Computed values

* gaseous antimony trihydride (SbH3), Sb atom (bonded to 3 H), single molecule in vacuum: r²SCAN ΔSCF on r²SCAN+rVV10 geometries (remark: its lab check passed, but lacked some of these elements; its calibration, in a metal, may not carry over) Sb 3d5/2 binding energy (referenced to the vacuum level, calibrated to one measured line) 535.54 eV